Computed values

[DFT-r2SCAN] GdMnSi (P4/nmm) (remark: the magnetic order is undecided): maximum local magnetic moment = 7.30 μB, volume magnetization μ0M = 1.55 T, magnitude of the spin polarisation of the Fermi-level density of states = 11 %, energy gain of the FM state over the most stable alternative spin configuration = -122 meV per magnetic atom [observed: saturation moment per atom = 1.7 μB (PbFCl type, 77 K, magnetisation)]
[r2SCAN+U] Cu2CoB2O6 (P21/c): maximum local magnetic moment = 2.63 μB, volume magnetization μ0M = 0.00 T, energy gain of the FM state over the most stable alternative spin configuration = -5 meV per magnetic atom
[r2SCAN+U] RaCu(PO4)F (P212121, No. 19) (remark: the magnetic order is undecided): maximum local magnetic moment = 0.76 μB, volume magnetization μ0M = 0.11 T, energy gain of the FM state over the most stable alternative spin configuration = 0.0 meV per magnetic atom
[DFT-r2SCAN] GaMo4S8 (F-43m, No. 216) (remark: the magnetic order is undecided): maximum local magnetic moment = 0.18 μB, volume magnetization μ0M = 0.05 T, energy gain of the FM state over the most stable alternative spin configuration = 1 meV per magnetic atom